r2SCAN predicts that a neutral Sc vacancy (V_Sc) (site 2 of 3) in ordered Sc0.75In0.25N (Cmmm, orthorhombic) (32-atom simulation cell) has a mean outward NN displacement Δr around the defect of 0.153 Å and a maximum atomic displacement in the host lattice of 0.173 Å.
r2SCAN predicts that a neutral Ge vacancy (V_Ge) (site 1 of 4) in GeSiC (P1, triclinic) (48-atom simulation cell) has a mean outward NN displacement Δr around the defect of -0.258 Å and a maximum atomic displacement in the host lattice of 0.477 Å.
r2SCAN gives a neutral Zn-on-Cu antisite (Zn_Cu) (site 1 of 2) in Ca-Cu-Zn compound Ca2Cu3Zn (Fmmm, orthorhombic) (36-atom simulation cell) a mean outward NN displacement Δr around the defect of 0.031 Å and a maximum atomic displacement in the host lattice of 0.050 Å.
r2SCAN predicts that a neutral Pd-on-Rh antisite (site 2 of 3) in Y6Rh5Pd (Cmmm) (36-atom cell) has a mean outward NN displacement Δr around the defect of 0.021 Å and a maximum atomic displacement in the host lattice of 0.022 Å.
r²SCAN+D3(BJ) gives a neutral Se vacancy (V_Se) (site 4 of 6) in titanium hafnium tantalum selenide TiHfTaSe6 (P3m1, trigonal) (36-atom simulation cell) a mean outward NN displacement Δr around the defect of 0.398 Å and a maximum atomic displacement in the host lattice of 0.452 Å.
r2SCAN predicts that a neutral La vacancy (V_La) in lanthanum zirconium antimonide La3ZrSb5 (P6_3/mcm, hexagonal) (36-atom simulation cell) has a mean outward NN displacement Δr around the defect of 0.003 Å and a maximum atomic displacement in the host lattice of 0.193 Å.
r2SCAN predicts that a neutral Nb vacancy (V_Nb) (site 2 of 5) in Ti-Nb-Al compound TiNb14Al (P4/mmm, tetragonal) (32-atom simulation cell) has a mean outward NN displacement Δr around the defect of -0.174 Å and a maximum atomic displacement in the host lattice of 0.247 Å.
r2SCAN predicts that a neutral In vacancy (11-fold site) in MgNiIn5 (P4/mmm) (28-atom cell) has a mean outward NN displacement Δr around the defect of -0.167 Å and a maximum atomic displacement in the host lattice of 1.456 Å.
r2SCAN predicts that a neutral Y vacancy (V_Y) in Mg3Y3PtCuAl (P3, trigonal) (27-atom simulation cell) has a mean outward NN displacement Δr around the defect of -0.098 Å and a maximum atomic displacement in the host lattice of 0.456 Å.
r2SCAN gives a neutral Ta vacancy in Ta2W9Mo (I4/mmm) (24-atom cell) a mean outward NN displacement Δr around the defect of -0.043 Å and a maximum atomic displacement in the host lattice of 0.044 Å.
r2SCAN predicts that a neutral Sb vacancy (V_Sb) (site 2 of 5) in ordered In0.6Al0.4Sb (Cm, monoclinic) (30-atom simulation cell) has a mean outward NN displacement Δr around the defect of -0.360 Å and a maximum atomic displacement in the host lattice of 0.540 Å.
r2SCAN gives a neutral Ge vacancy (V_Ge) in barium zinc germanide Ba3Zn4Ge2 (C2/m, monoclinic) (27-atom simulation cell) a mean outward NN displacement Δr around the defect of 0.304 Å and a maximum atomic displacement in the host lattice of 0.350 Å.